Computed values

compound & symmetry & functional & result & measured \\
\hline
LuScTe$_{2}$ & R-3m, No. 166 & r2SCAN & calculated density 7.43 g/cm^3; E$_{compound}$ − E$_{competing}$ phases 77 meV per atom; cohesion energy 4.47 eV atom⁻¹; electronic density of states at the Fermi level N(E$_{F}$) 0.68 per eV per atom & - \\
BBe$_{2}$CuS$_{4}$ & Pmn2$_{1}$, No. 31 & r2SCAN & calculated density 3.21 g/cm^3; E$_{compound}$ − E$_{competing}$ phases 5 meV per atom; cohesion energy 4.52 eV atom⁻¹ & - \\
LuN$_{2}$Ti & P4/nmm, No. 129 & r2SCAN+rVV10 & calculated density 9.22 g/cm^3; E$_{compound}$ − E$_{competing}$ phases 119 meV per atom; cohesion energy 6.75 eV atom⁻¹; electronic density of states at the Fermi level N(E$_{F}$) 0.27 per eV per atom & - \\
SrMg2InGaN4 & P42/m & r2SCAN & calculated density 5.04 g/cm^3; E$_{compound}$ − E$_{competing}$ phases 24 meV per atom; cohesion energy 3.98 eV atom⁻¹ & - \\
Mn$_{3}$O$_{6}$Pt & Cmmm, No. 65 & r2SCAN+U & calculated density 7.16 g/cm^3; E$_{compound}$ − E$_{competing}$ phases 33 meV per atom; electronic density of states at the Fermi level N(E$_{F}$) 0.21 per eV per atom & - \\
Cu3Au3Nb2Te8 & R3m & r2SCAN & calculated density 7.20 g/cm^3; E$_{compound}$ − E$_{competing}$ phases 1 meV per atom; cohesion energy 3.64 eV atom⁻¹ & - \\
YHfN2 & R-3m & r2SCAN & calculated density 9.52 g/cm^3; E$_{compound}$ − E$_{competing}$ phases -17 meV per atom; cohesion energy 6.99 eV atom⁻¹; electronic density of states at the Fermi level N(E$_{F}$) 0.21 per eV per atom & - \\
F$_{4}$O$_{5}$Ta$_{3}$ & P2$_{1}$, No. 4 & r2SCAN & calculated density 6.32 g/cm^3; E$_{compound}$ − E$_{competing}$ phases 12 meV per atom; cohesion energy 6.72 eV atom⁻¹; electronic density of states at the Fermi level N(E$_{F}$) 0.29 per eV per atom & - \\
BaGeO2 & Pnma & r2SCAN+rVV10 & calculated density 5.17 g/cm^3; cohesion energy 5.31 eV atom⁻¹ & - \\
Bi$_{3}$MgO$_{8}$Zn$_{2}$ & P-1, No. 2 & r2SCAN & calculated density 7.42 g/cm^3; E$_{compound}$ − E$_{competing}$ phases 78 meV per atom; cohesion energy 3.96 eV atom⁻¹; electronic density of states at the Fermi level N(E$_{F}$) 0.20 per eV per atom & - \\
Lu3ZrN4 & P63/mmc & r2SCAN & calculated density 10.80 g/cm^3; E$_{compound}$ − E$_{competing}$ phases 49 meV per atom; cohesion energy 6.74 eV atom⁻¹; electronic density of states at the Fermi level N(E$_{F}$) 0.08 per eV per atom & - \\
BaInLaSe$_{4}$ & P2$_{1}$, No. 4 & r2SCAN+rVV10 & calculated density 5.45 g/cm^3; E$_{compound}$ − E$_{competing}$ phases 59 meV per atom; cohesion energy 4.61 eV atom⁻¹ & - \\
BaCdGeS$_{4}$ & Fdd2, No. 43 & r2SCAN+rVV10 & calculated density 4.06 g/cm^3; E$_{compound}$ − E$_{competing}$ phases -18 meV per atom; cohesion energy 4.05 eV atom⁻¹ & density 4.08 g/cm³ (orthorhombic, calculated from X-ray cell) \\
FeCu3Al6 & P-3m1 & r2SCAN & calculated density 4.73 g/cm^3; E$_{compound}$ − E$_{competing}$ phases -6 meV per atom; cohesion energy 4.04 eV atom⁻¹; electronic density of states at the Fermi level N(E$_{F}$) 0.22 per eV per atom & - \\
lithium tetraiodozincate (Li$_{2}$ZnI$_{4}$) & Fd-3m, No. 227 & r2SCAN+rVV10 & calculated density 4.59 g/cm^3; E$_{compound}$ − E$_{competing}$ phases 19 meV per atom; cohesion energy 2.58 eV atom⁻¹ & - \\
LiAl$_{2}$AsS$_{2}$ & I$\bar{4}$m2 & r2SCAN & calculated density 2.67 g/cm^3; E$_{compound}$ − E$_{competing}$ phases 47 meV per atom; cohesion energy 4.07 eV atom⁻¹ & - \\